4H-silicon carbide in P6$_3$mc, No. 186, Zr incorporated on the Si sublattice, at the 2a Wyckoff position with 4 C nearest neighbours, average distance 1.88 Å by hybrid DFT (HSE06) => distance from the Zr atom to its nearest neighbour, C (charge 0) 2.10 Å, displacement of the Zr atom from the lattice site (charge 0) 0.07 Å